Calculated properties

An In atom (bonded to 5 O; to 6 O without the defect; 2.41 Å from the defect) at an O vacancy holding two H (charge +2; as one H on metal and a hydroxyl; the missing O was bonded to 3 In and 1 Zn; nearest metals In at 2.0 Å, In at 2.3 Å, In at 2.4 Å, Zn at 2.4 Å and Zn at 3.0 Å) in non-crystalline InGaZnO4 was studied in LAK on r2SCAN geometries (remark: such values missed their lab check, which had only other elements; a learned potential made the glass), where its ¹¹⁵In quadrupole coupling C_Q (eQV_zz/h) equals -127 MHz.